Simulation summary

aqueous equilibrium [Ce(H2O)8]³⁺ + C8H4O4²⁻ ⇌ [Ce(C8H4O4)(H2O)8]⁺, ligand, in any protonation state: phthalate; ωB97M-V/C-PCM//B3LYP-D4 with no outer waters (remark: the same calculation in ωB97M-V/SMD missed its lab check); log10 of the stability constant at 25 °C: 25.5
reaction [CeF4(H2O)3]⁻(aq) + F⁻(aq) ⇌ [CeF5(H2O)]²⁻(aq) + 2 H2O; ωB97M-V/SMD//B3LYP-D4 with 12 explicit outer waters (remark: this method missed its lab check; the method's mean absolute error on like measurements is 2.5 log units); log10 of the stability constant at 25 °C: -2.4; ΔG°_rxn(25 °C): 13.7 kJ mol⁻¹
the aqueous equilibrium [Co(H2O)6]²⁺ + C7H4O3²⁻ ⇌ [Co(C7H4O3)(H2O)4] + 2 H2O, ligand, in any protonation state: salicylate; r2SCAN-D4/SMD//B3LYP-D4 with 12 explicit outer waters (remark: the same calculation in ωB97M-V/SMD missed its lab check; the method's mean absolute error on like measurements is 2.9 log units); log10 of the stability constant at 25 °C: 11.4
anation of aqueous [Ru(H2O)6]²⁺ by I⁻ yielding [RuI(H2O)5]⁺ + H2O; ωB97M-V/SMD//B3LYP-D4 with 12 explicit outer waters (remark: this method missed its lab check; the method's mean absolute error on like measurements is 2.5 log units; a structure keeps a stray imaginary mode); log10 of the stability constant at 25 °C: 0.9; ΔG°_rxn(25 °C): -5.3 kJ mol⁻¹
reaction [Mg(H2O)6]²⁺ + C10H12N2O8⁴⁻ = [Mg(C10H12N2O8)(H2O)]²⁻ + 5 H2O in water, ligand, in any protonation state: ethylenediaminetetraacetate; ωB97M-V/SMD//B3LYP-D4 with 12 explicit outer waters (remark: this method missed its lab check; the method's mean absolute error on like measurements is 2.5 log units); log10 of the stability constant at 25 °C: 26.0; ΔG°_rxn(25 °C): -148.7 kJ mol⁻¹
the aqueous equilibrium [Co(C2O4)(H2O)4]⁺ + C2O4²⁻ ⇌ [Co(C2O4)2(H2O)2]⁻ + 2 H2O, ligand, in any protonation state: oxalate; r2SCAN-D4/SMD//B3LYP-D4 with no outer waters (remark: the same calculation in ωB97M-V/SMD missed its lab check; the method's mean absolute error on like measurements is 10.1 log units); log10 of the stability constant at 25 °C: 24.2
reaction of [Fe(H2O)6]³⁺ with C5H10NO2S⁻ in water to give [Fe(C5H11NO2S)(OH)(H2O)4]²⁺ and H2O, ligand, in any protonation state: L-methioninate; ωB97M-V/SMD//B3LYP-D4 with no outer waters (remark: this method missed its lab check; the method's mean absolute error on like measurements is 9.3 log units); log10 of the stability constant at 25 °C: 22.6; ΔG°_rxn(25 °C): -129.0 kJ mol⁻¹
aqueous reaction [Ga(C2O4)2(H2O)2]⁻ + C2O4²⁻ → [Ga(C2O4)3]³⁻ + 2 H2O, ligand, in any protonation state: oxalate; PBE0-D3(BJ)/SMD//B3LYP-D4 with no outer waters (remark: the same calculation in ωB97M-V/SMD missed its lab check; the method's mean absolute error on like measurements is 10.0 log units); log10 of the stability constant at 25 °C: 14.8
[Co(H2O)6]²⁺ + C10H8N2 = [Co(C10H8N2)(H2O)4]²⁺ + 2 H2O (aqueous), ligand, in any protonation state: 2,2′-bipyridine; ωB97M-V/C-PCM//B3LYP-D4 with no outer waters (remark: the same calculation in ωB97M-V/SMD missed its lab check); log10 of the stability constant at 25 °C: 11.3
complex formation step CuBr(H2O)3 + Br⁻ ⇄ CuBr2⁻ + 3 H2O in aqueous medium; PBE0-D3(BJ)/SMD//B3LYP-D4 with no outer waters (remark: the same calculation in ωB97M-V/SMD missed its lab check; the method's mean absolute error on like measurements is 10.0 log units); log10 of the stability constant at 25 °C: 13.7
aqueous equilibrium [In(H3SiO4)(H2O)5]²⁺ + H3SiO4⁻ ⇌ [In(H3SiO4)2(H2O)5]⁺, ligand, in any protonation state: silicate; PBE0-D3(BJ)/SMD//B3LYP-D4 with no outer waters (remark: the same calculation in ωB97M-V/SMD missed its lab check; the method's mean absolute error on like measurements is 10.0 log units); log10 of the stability constant at 25 °C: 10.2
[Hg(C2H8N2)(H2O)4]²⁺ + C2H8N2 = [Hg(C2H8N2)2]²⁺ + 4 H2O (aqueous), ligand, in any protonation state: ethylenediamine; PBE0-D3(BJ)/SMD//B3LYP-D4 with 12 explicit outer waters (remark: the same calculation in ωB97M-V/SMD missed its lab check; the method's mean absolute error on like measurements is 3.3 log units; a structure keeps a stray imaginary mode); log10 of the stability constant at 25 °C: 15.0
reaction [Mn(C6H4O2)(H2O)4] + C6H4O2²⁻ ⇌ [Mn(C6H4O2)2(H2O)]²⁻ + 3 H2O in aqueous solution, ligand, in any protonation state: catecholate; LC-ωPBE-D3(BJ)/SMD//B3LYP-D4 with no outer waters (remark: the same calculation in ωB97M-V/SMD missed its lab check; the method's mean absolute error on like measurements is 10.4 log units); log10 of the stability constant at 25 °C: 17.7
complex-formation step [Cd(H2PO4)(H2O)5]⁺ + H2PO4⁻ → [Cd(H2PO4)2(H2O)4] + H2O in aqueous medium, ligand, in any protonation state: phosphate; LC-ωPBE-D3(BJ)/SMD//B3LYP-D4 with no outer waters (remark: the same calculation in ωB97M-V/SMD missed its lab check; the method's mean absolute error on like measurements is 10.4 log units); log10 of the stability constant at 25 °C: 7.8
formation of the neutral complex [VO(C3H2O4)(H2O)3] from [VO(H2O)5]²⁺ and C3H2O4²⁻ with release of 2 H2O in aqueous solution, ligand, in any protonation state: malonate; PBE0-D3(BJ)/SMD//B3LYP-D4 with no outer waters (remark: the same calculation in ωB97M-V/SMD missed its lab check; the method's mean absolute error on like measurements is 10.0 log units); log10 of the stability constant at 25 °C: 23.6
reaction [Sn(H2O)5]²⁺ + C2H8N2 ⇌ [Sn(C2H9N2)(OH)(H2O)3]²⁺ + H2O in aqueous solution, ligand, in any protonation state: ethylenediamine; DLPNO-CCSD(T)/CBS//B3LYP-D4 plus ωB97M-V/SMD solvation with no outer waters (remark: the same calculation in ωB97M-V/SMD missed its lab check; the method's mean absolute error on like measurements is 9.5 log units); log10 of the stability constant at 25 °C: 12.6
complexation reaction [Pb(H2O)6]²⁺ + Br⁻ → [PbBr(H2O)4]⁺ + 2 H2O in water; ωB97M-V/SMD//B3LYP-D4 with 12 explicit outer waters (remark: this method missed its lab check; the method's mean absolute error on like measurements is 2.5 log units); log10 of the stability constant at 25 °C: -0.5; ΔG°_rxn(25 °C): 2.7 kJ mol⁻¹
conversion of [VO(H2O)5]²⁺ to the neutral complex [VO(SO4)(H2O)4] in aqueous solution by uptake of SO4²⁻ and loss of H2O, ligand, in any protonation state: sulfate; ωB97M-V/C-PCM//B3LYP-D4 with no outer waters (remark: the same calculation in ωB97M-V/SMD missed its lab check); log10 of the stability constant at 25 °C: 23.8
solution equilibrium [Mn(H2O)6]^3+ + C5H7O2^- <=> [Mn(C5H7O2)(H2O)4]^2+ + 2 H2O with water as the solvent, ligand, in any protonation state: acetylacetonate; PBE0-D3(BJ)/SMD//B3LYP-D4 with 12 explicit outer waters (remark: the same calculation in ωB97M-V/SMD missed its lab check; the method's mean absolute error on like measurements is 3.3 log units); log10 of the stability constant at 25 °C: 18.3
aqueous reaction [Ru(C6H4O2)2(H2O)2]⁻ + C6H4O2²⁻ → [Ru(C6H4O2)3]³⁻ + 2 H2O, ligand, in any protonation state: catecholate; PBE0-D3(BJ)/SMD//B3LYP-D4 with 12 explicit outer waters (remark: the same calculation in ωB97M-V/SMD missed its lab check; the method's mean absolute error on like measurements is 3.3 log units); log10 of the stability constant at 25 °C: 5.8
the aqueous equilibrium [Mn(H2O)6]³⁺ + C2H4NO2⁻ ⇌ [Mn(C2H5NO2)(OH)(H2O)4]²⁺ + H2O, ligand, in any protonation state: glycinate; ωB97M-V/SMD//B3LYP-D4 with 12 explicit outer waters (remark: this method missed its lab check; the method's mean absolute error on like measurements is 2.5 log units); log10 of the stability constant at 25 °C: 13.2; ΔG°_rxn(25 °C): -75.6 kJ mol⁻¹
reaction [Fe(C2O4)(H2O)4] + C2O4²⁻ ⇌ [Fe(C2O4)2(H2O)2]²⁻ + 2 H2O in aqueous solution, ligand, in any protonation state: oxalate; ωB97M-V/C-PCM//B3LYP-D4 with no outer waters (remark: the same calculation in ωB97M-V/SMD missed its lab check); log10 of the stability constant at 25 °C: 14.4
the aqueous equilibrium [RhCl2(H2O)4]⁺ + Cl⁻ ⇌ [RhCl3(H2O)3] + H2O; LC-ωPBE-D3(BJ)/SMD//B3LYP-D4 with no outer waters (remark: the same calculation in ωB97M-V/SMD missed its lab check; the method's mean absolute error on like measurements is 10.4 log units); log10 of the stability constant at 25 °C: 10.5
aqueous equilibrium [Ce(H2O)9]⁴⁺ + C5H7O2⁻ ⇌ [Ce(C5H7O2)(H2O)6]³⁺ + 3 H2O, ligand, in any protonation state: acetylacetonate; ωB97M-V/C-PCM//B3LYP-D4 with no outer waters (remark: the same calculation in ωB97M-V/SMD missed its lab check); log10 of the stability constant at 25 °C: 37.2
reaction [Fe(C3H2O4)(H2O)4] + C3H2O4²⁻ ⇌ [Fe(C3H2O4)2(H2O)2]²⁻ + 2 H2O in aqueous solution, ligand, in any protonation state: malonate; LC-ωPBE-D3(BJ)/SMD//B3LYP-D4 with no outer waters (remark: the same calculation in ωB97M-V/SMD missed its lab check; the method's mean absolute error on like measurements is 10.4 log units); log10 of the stability constant at 25 °C: 10.4
aqueous equilibrium [Mo(H2O)6]³⁺ + C2H4O7P2⁴⁻ ⇌ [Mo(C2H5O7P2)(OH)(H2O)3]⁻ + 2 H2O, ligand, in any protonation state: 1-hydroxyethane-1,1-diphosphonate; ωB97M-V/SMD//B3LYP-D4 with no outer waters (remark: this method missed its lab check; the method's mean absolute error on like measurements is 9.3 log units); log10 of the stability constant at 25 °C: 48.1; ΔG°_rxn(25 °C): -274.4 kJ mol⁻¹
complex-formation step [Fe(CH2N5)(H2O)5]⁺ + CH2N5⁻ → [Fe(CH2N5)2(H2O)4] + H2O in aqueous medium, ligand, in any protonation state: 5-aminotetrazolate; ωB97M-V/SMD//B3LYP-D4 with 12 explicit outer waters (remark: this method missed its lab check; the method's mean absolute error on like measurements is 2.5 log units); log10 of the stability constant at 25 °C: 0.2; ΔG°_rxn(25 °C): -1.4 kJ mol⁻¹
formation of the neutral complex [Cu(C8H4O4)(H2O)4] from [Cu(H2O)6]²⁺ and C8H4O4²⁻ with release of 2 H2O in aqueous solution, ligand, in any protonation state: phthalate; r2SCAN-D4/SMD//B3LYP-D4 with 12 explicit outer waters (remark: the same calculation in ωB97M-V/SMD missed its lab check; the method's mean absolute error on like measurements is 2.9 log units); log10 of the stability constant at 25 °C: 7.6
aqueous equilibrium [Au(H2O)2]⁺ + C10H12N2O8⁴⁻ ⇌ [Au(C10H13N2O8)(OH)]³⁻ + H2O, ligand, in any protonation state: ethylenediaminetetraacetate; PBE0-D3(BJ)/SMD//B3LYP-D4 with no outer waters (remark: the same calculation in ωB97M-V/SMD missed its lab check; the method's mean absolute error on like measurements is 10.0 log units); log10 of the stability constant at 25 °C: 22.2
aqueous equilibrium [Ce(H2O)9]⁴⁺ + C10H12N2O8⁴⁻ ⇌ [Ce(C10H12N2O8)(H2O)2] + 7 H2O, ligand, in any protonation state: ethylenediaminetetraacetate; PBE0-D3(BJ)/SMD//B3LYP-D4 with 12 explicit outer waters (remark: the same calculation in ωB97M-V/SMD missed its lab check; the method's mean absolute error on like measurements is 3.3 log units); log10 of the stability constant at 25 °C: 54.0
ligand-exchange reaction [Cu(H2O)4]⁺ + C10H8N2 → [Cu(C10H8N2)(H2O)2]⁺ + 2 H2O in aqueous solution, ligand, in any protonation state: 2,2′-bipyridine; LC-ωPBE-D3(BJ)/SMD//B3LYP-D4 with no outer waters (remark: the same calculation in ωB97M-V/SMD missed its lab check; the method's mean absolute error on like measurements is 10.4 log units); log10 of the stability constant at 25 °C: 13.1
reaction [Fe(H2O)6]³⁺ + C4H5NO4²⁻ ⇌ [Fe(C4H5NO4)(H2O)3]⁺ + 3 H2O in aqueous solution, ligand, in any protonation state: iminodiacetate; PBE0-D3(BJ)/SMD//B3LYP-D4 with 12 explicit outer waters (remark: the same calculation in ωB97M-V/SMD missed its lab check; the method's mean absolute error on like measurements is 3.3 log units; a structure keeps a stray imaginary mode); log10 of the stability constant at 25 °C: 20.7